Computed values

| Crystal | Symmetry | System | Theory | Remark | Result |
|---|---|---|---|---|---|
| amorphous In-Ga-Zn oxide (In:Ga:Zn = 3:1:2) | - | O atom (bonded to 2 In and 1 Ga; 3.73 Å from the defect) at an O vacancy (charge +2; the missing O was bonded to 3 In; nearest metals In at 2.1 Å, In at 2.2 Å, In at 2.6 Å, In at 2.7 Å and Zn at 3.6 Å) | HSE06 on r²SCAN geometries | such values missed their lab check; a learned potential made the glass | NQCC C_Q for ¹⁷O 5.04 MHz |
| gaseous WH2Cl4 | - | name: tetrachlorodihydridotungsten | PBE0-D3(BJ)//ωB97X-D3(BJ) | not checked against measurements | vertical ionization energy 10.07 eV; adiabatic ionization potential with rearrangement of the cation 7.62 eV; vertical electron affinity 2.97 eV; EA_ad 3.30 eV; vertical detachment energy of the anion 3.61 eV |
| clean Cu(111) compared with amorphous HfO2 with an OH density of 6.7 nm⁻² | - | initial uptake of MoO2Cl2 after the inhibitor 3-hexyne (100 Pa; a full layer wherever it stays), precursor at 10 Pa | transition-state theory on rev-vdW-DF2//r²SCAN+rVV10 (no better than guessing on published processes) | this method missed its lab check on sticking probabilities; first steps on ideal surfaces, not a film's selectivity; one patch of a glass that a learned potential made; the limits are for a further step that takes 1 s or no time; this approach missed its lab check on selectivity; uptake on Cu(111) is rough | lower bound on the uptake rate on Cu(111) relative to that on HfO2 at 250 °C, as log10 -2.8; lower bound on the uptake rate on Cu(111) relative to that on HfO2 at 400 °C, as log10 -8.4; lower bound on the uptake rate on Cu(111) relative to that on HfO2 at 550 °C, as log10 -9.5; upper limit of log10(R_Cu(111)/R_HfO2) for uptake at 250 °C 0.0; upper limit of log10(R_Cu(111)/R_HfO2) for uptake at 400 °C -0.1; upper limit of log10(R_Cu(111)/R_HfO2) for uptake at 550 °C -0.1 |
| initially bare Cu(111), after adsorbing 6.1 S per nm² | - | reaction S(g) → S(surface), 0.66 nm² cell | RPBE//r²SCAN+rVV10 | r2SCAN+rVV10 missed its lab check | mean energy of reaction for building up this coverage from zero -3.72 eV |
| cubic CRh3Y | Pm-3m | r2SCAN structure | r²SCAN+SOC + Boltzmann transport with a constant relaxation time | the same calculation in r2SCAN missed its lab check on Hall coefficients for a constant mean free path; the mean Hall coefficient's sign depends on the scattering that is assumed | ordinary RH (295 K, B → 0) 43.3 ×10⁻¹⁰ m³/C |
| gaseous AlMe2(NHMe)⁺ | - | doublet, cation of: dimethyl(methylamido)aluminium | ωB97X-D3(BJ) | - | centre-to-ligand Al–C distance 1.918 Å; internuclear separation R(Al–N) 1.984 Å; θ_C-Al-C 143 deg; minimum C-Al-N angle 108 deg; max. bond angle C-Al-N 109 deg |
| a-In–Ga–Zn–O with cation ratio In:Ga:Zn = 4:1:1 | - | O atom (bonded to 2 In and 2 Zn at 1.93 to 2.20 Å), defect-free, quenched sample 4 | r²SCAN with semicore states | such values missed their lab check; a learned potential made the glass | NQCC C_Q for ¹⁷O 2.17 MHz |
| the reaction CH3OH* → CH3* + OH* on Sc/Si-terminated ScSi(010) (axes c < a < b) | - | - | harmonic transition-state theory on RPBE//rev-vdW-DF2 | the program warned about an electronic state | log10 kf(200 °C) in s⁻¹ 3.5; log10 kf(300 °C) in s⁻¹ 5.1; log10 kf(400 °C) in s⁻¹ 6.2; log10 kb (s⁻¹ per site, unit coverages) at 300 °C -11.6 |
| dried a-SiO2 with strained, exposed Si atoms and 1.4 free OH groups per nm² | - | Si atom (in F3Si; bonded to 3 F, and to O of the surface) of reacted SiF4 (split into F3Si (on O) and F (on Si)), coverage 0.69 per nm² | r²SCAN ΔSCF on r²SCAN+rVV10 geometries | its lab check passed, but had no case like this; one small patch, and a learned potential made the glass; the surface is metastable, as it has a lower form; other products may be lower | Si 2p3/2 BE (vs. E_vac of the adsorbate-free surface, one-point calibration to experiment) 110.54 eV; Si 2p3/2 BE shift from the substrate signal 1.73 eV; Si 2p3/2 CLS in the initial-state approximation, relative to the substrate peak 0.92 eV; ΔBE_final(Si 2p3/2) vs. substrate peak 0.81 eV |
| amorphous InGaZn4O7 capped with amorphous Al2O3 | - | O vacancy with added 2 H (charge +2; 1.2 Å into the amorphous Al2O3 from the interface; nearest its centre are H at 1.5 Å, Al at 1.9 Å and O at 2.0 Å) in a stack | PBEsol on HSE06 geometries | atoms' shifts narrowly missed their lab check; one small model of the interface; includes a wider rearrangement of the stack | O 1s ΔBE due to the defect (initial state, single atom, r = 4.9 Å from the defect centre) 0.38 eV |
| cubic gallium arsenide | F-43m | C on As's site at the intrinsic stacking fault on (111), charge -1, relative to its site in the bulk on the polar fault's lower-energy side | r²SCAN (VASP) | not checked against measurements; uncertain by about 0.005 eV from the potential step across the fault | relative energy of the site in a hexagonally stacked layer 0.4 Å from the fault centre towards the anion-terminated face 0.064 eV; relative energy of the site with local hexagonal stacking 2.9 Å from the fault midplane on the cation-face side 0.052 eV; site energy at 3.7 Å from the fault center toward the anion face (cubic stacking) 0.015 eV; site energy at 10.2 Å from the fault center toward the anion face (cubic stacking) 0.000 eV |
| clean α-Al2O3(0001) surface | - | C atom (in C2H5; bonded to 2 H and C, and to Al of the surface) of reacted GaEt3 (split into C4H10Ga (on Al and O) and C2H5 (on Al)), coverage 0.73 per nm² | r²SCAN ΔSCF on r²SCAN+rVV10 geometries | its lab check passed, but had no case like this; other products may be lower | C 1s BE (vs. E_vac of the adsorbate-free surface, one-point calibration to experiment) 288.06 eV |
| orthorhombic Hf0.5Zr0.5O2(100) film on an amorphous SiO2 substrate | - | Zr atom (bonded to 6 O at 2.00 to 2.73 Å; 1.8 Å from the defect's centre; 1.3 Å into the orthorhombic Hf0.5Zr0.5O2 from the interface) at an O vacancy (charge 0; 0.4 Å into the orthorhombic Hf0.5Zr0.5O2 from the interface) in a stack | HSE06 | one small model of the interface; the alloy is an ordered stand-in | ground-state intrinsic atomic orbital (IAO) charge on the zirconium atom 1.22 e |
| cleavage of the Ru(PF3)3–PF3 bond in gas-phase Ru(PF3)4 | - | - | r²SCAN-D4//ωB97X-D3(BJ) | not checked against measurements; a ground state's spin is unsure | BDE(0 K) 1.93 eV |
| a Si dangling bond (backed by three C) near the interface of nitrided SiO2 on the polar faces of 4H-SiC | - | 0.7 Å into the 4H-SiC from interface 1, the Si face, (0001), of 4H-SiC against nitrided SiO2, total charge 0, reaction: Si• + HF → Si-F + H | r²SCAN + transition-state theory with a kT/h prefactor | one path at one site in one model; the reactants have a lower arrangement; not checked against measurements | common logarithm of the forward rate coefficient in s⁻¹, with zero-point correction, at 125 °C 3.3; common logarithm of the forward rate coefficient in s⁻¹, with zero-point correction, at 400 °C 7.5 |
| Co-for-S substitution in a freestanding 2H-phase MoS2 monolayer | - | - | HSE06 | - | most stable charge state for EF at midgap 0.00 e; highest stable charge state 1 e; minimum stable defect charge q_min -1 e |